AgAl4 (space group R-3m); SevenNet-l3i5 (machine-learned potential); formation energy per atom: -0.02 eV atom⁻¹
Al3Co2Ni (space group P4/mmm); AM05; formation energy per atom: -0.64 eV atom⁻¹
BaCa3MgTe5 (space group Cm); PET-OMAD-S+D3(BJ) (machine-learned potential); formation energy per atom: -1.50 eV atom⁻¹
S4TeZn5 (space group I-4); AM05; formation energy per atom: -0.66 eV atom⁻¹
In2Li2SSe4Zn (space group Cm); DFT-PBEsol; formation energy per atom: -0.82 eV atom⁻¹
RhPt3 (space group P4/mmm); r2SCAN+D3(BJ)-ATM; formation energy per atom: -0.01 eV atom⁻¹
Ag2I5Rb3 (space group Immm); SevenNet-l3i5+D3(BJ) (machine-learned potential); formation energy per atom: -1.20 eV atom⁻¹
AgNaRb2Se4Ti (space group C222); DFT-PBEsol; formation energy per atom: -1.04 eV atom⁻¹
CuNb2S5O (space group P1); optPBE-vdW; formation energy per atom: -0.96 eV atom⁻¹
SnAg4In3 (space group P-6m2); PET-OMat-S (machine-learned potential); formation energy per atom: 0.04 eV atom⁻¹
Rb2S3ScSeY (space group Pm); SevenNet-0 (machine-learned potential); formation energy per atom: -1.76 eV atom⁻¹
IrPt3 (space group Pm-3m); DFT-PBEsol; formation energy per atom: 0.08 eV atom⁻¹
CdHgC4N4Se3S (space group P1); MACE-MPA-0 (machine-learned potential); formation energy per atom: 0.17 eV atom⁻¹
Ag2BeSnTe4 (space group I-42m); TPSS (remark: doubtful: it includes the strain energy of another functional's geometry); formation energy per atom: -0.11 eV atom⁻¹
ClFeO6Rb (space group P312); DFT-PBEsol; formation energy per atom: -0.58 eV atom⁻¹
C2Mg4SbSn (space group P-6m2); DFT-PBEsol; formation energy per atom: 0.33 eV atom⁻¹
Cd2Mg2S3Se (space group R3m); DFT-PBEsol; formation energy per atom: -0.98 eV atom⁻¹
O12Pb3Sr4Zr (space group P-1); rSCAN (remark: doubtful: it includes the strain energy of another functional's geometry); formation energy per atom: -2.40 eV atom⁻¹
Mg2Pb4SSe4Te (space group C2/m); r2SCAN+rVV10; formation energy per atom: -0.85 eV atom⁻¹
NbOsSb (space group F-43m); DFT-PBEsol; formation energy per atom: -0.24 eV atom⁻¹
HgMg2Pb (space group Fm-3m); DFT-HSE06; formation energy per atom: -0.17 eV atom⁻¹
CuRu2W (space group Ama2); r2SCAN+SOC; formation energy per atom: 0.10 eV atom⁻¹
MgO6Sn2Zn (space group Imm2); r2SCAN+D3(BJ) (remark: doubtful: it includes the strain energy of another functional's geometry); formation energy per atom: -1.79 eV atom⁻¹
NiTi (space group P4/nmm); DFT-HSE06; formation energy per atom: -0.26 eV atom⁻¹ [experimental value: NiTi (CsCl type, Pm-3m): formation enthalpy -15.9 kcal/mol (298 K)]
CGe7 (space group P3m1); AM05 (remark: doubtful: it includes the strain energy of another functional's geometry); formation energy per atom: 0.35 eV atom⁻¹
Au4SnIn (space group Cmmm); r2SCAN+SOC; formation energy per atom: -0.10 eV atom⁻¹
Ba2IrNi (space group R3m); optB88-vdW (remark: doubtful: it includes the strain energy of another functional's geometry); formation energy per atom: -0.16 eV atom⁻¹
CuPtZr4 (space group Cmmm); DFT-HSE06; formation energy per atom: -0.47 eV atom⁻¹
Ba2HfS4 (space group I4/mmm); DFT (LDA); formation energy per atom: -2.22 eV atom⁻¹
Ag4In4TiZr3 (space group P-43m); SG4; formation energy per atom: -0.04 eV atom⁻¹
BeMg4S4Te (space group R3m); PET-OMAD-S (machine-learned potential); formation energy per atom: -1.12 eV atom⁻¹
CsH2NaPd (space group I4mm); RPA@r2SCAN; formation energy per atom: -0.23 eV atom⁻¹